When FeIn3Al8Sb12 (P1, no. 1) (element: Fe) is calculated with r2SCAN+rVV10, calibrated, the Mössbauer isomer shift (IS) of iron-57 is 0.21 mm/s.

We ran r2SCAN, calibrated on Nb2Fe3Co (P63/mmc, no. 194) (element: Fe) and found that its Mössbauer isomer shift (IS) of iron-57 is -0.22 mm/s.